When triclinic Cl6H4NOs in P-1 is calculated with r²SCAN+rVV10, the cohesive energy per atom with spin-orbit coupling (SOC) is 3.24 eV per atom.
When rhombohedral Cl6Na2Os in R-3 is calculated with r²SCAN+rVV10, the cohesive energy per atom with spin-orbit coupling (SOC) is 3.36 eV per atom.